Simulation summary

bare Ru(0001) surface, full inhibitor layer of diethyl sulfide (bound by Et2S → C2H5S* + C2H5*), 1.57 nm² supercell, coverage of 2.5 molecules/nm²
functional: r2SCAN+rVV10
remark: this form may be reached only by further steps
mean S-Ru bond length to the surface: 2.31 angstrom
mean Bader charge of the largest adsorbed fragment of a molecule: -0.36 e
μ_cell(inhibited) − μ_cell(uninhibited), positive for the positive end outward: 1.85 e Å